First-principles data

According to DD-r²SCAN + one-dimensional multiphonon theory with HSE06 coupling, a substitutional Sb impurity complexed with a substitutional Bi impurity in diamond cubic elemental silicon (spin state with total moment 1 μB for defect charge +1 and 0 μB for defect charge 0) (remark: it has rearranged away from the named sites; the pair isn't bound at some charges; one vibration describes it poorly; from an extrapolated curve; near or past the s-wave limit, so it only shows fast capture; such values missed their lab check badly, and real capture can be far faster) has a direct multiphonon-emission cross section for conduction-band electron capture at 300 K, q = +1 of 1.9e-12 cm².

At the HSE06 + one-dimensional multiphonon theory level, a N vacancy complexed with a substitutional Be impurity at the Al site in wurtzite aluminium nitride (space group P6_3mc, hexagonal) (spin state with total moment 0 μB for defect charge +2 and 1 μB for defect charge +1) (remark: such values missed their lab check badly, and real capture can be far faster) shows a hole-capture cross section of the +1 charge state at 300 K, direct multiphonon process of 5.1e-20 cm², a hole-capture cross section of the +1 charge state at 150 K, direct multiphonon process of 5.8e-21 cm², a hole-capture cross section of the +1 charge state at 450 K, direct multiphonon process of 1.4e-19 cm², a direct multiphonon hole capture coefficient at 300 K for the defect in charge state +1 of 4.7e-13 cm³/s and an activation energy of the hole capture cross section near 300 K for charge state +1 of 0.07 eV.